DFT results

* CsLiZnTe<sub>2</sub> (space group No. 119): EV93 electron effective mass m* 0.25 m_e
* InScO3 (space group R3m): PBEsol electron effective mass m* 0.29 m_e
* Si2HCl5 (space group P21/c), at 1.5 GPa: HSE06+D3(BJ) (remark: doubtful) electron effective mass m* 1.93 m_e
* Rb<sub>2</sub>InBiBr<sub>6</sub> (space group No. 146): HSE06 electron effective mass m* 0.43 m_e
* NaAgMnH<sub>6</sub> (space group No. 216): PBEsol+SOC (remark: doubtful) electron effective mass m* 1.04 m_e
* Cs<sub>2</sub>Rb<sub>2</sub>AuBr<sub>2</sub>Cl (space group No. 10): r2SCAN (remark: doubtful) electron effective mass m* 0.67 m_e
* TiSiO<sub>4</sub> (space group No. 47): PBEsol (remark: doubtful) electron effective mass m* 1.07 m_e
* CAuClSe (space group No. 63), -1.5% isotropic strain within the (010) plane: LDA electron effective mass m* 0.96 m_e
* Mg2TiO4 (space group P-3m1): BLYP (remark: doubtful) electron effective mass m* 4.52 m_e
* RbTe (space group No. 55), +2.4% [100] uniaxial strain, lateral dimensions fixed: LDA (remark: doubtful) electron effective mass m* 0.72 m_e
* Mg<sub>8</sub>SSe<sub>7</sub> (space group No. 156), -4.5% biaxial strain parallel to (0001), zero out-of-plane strain: r2SCAN electron effective mass m* 0.23 m_e
* RbHg2ScTe4 (space group I222): HSE06 electron effective mass m* 0.52 m_e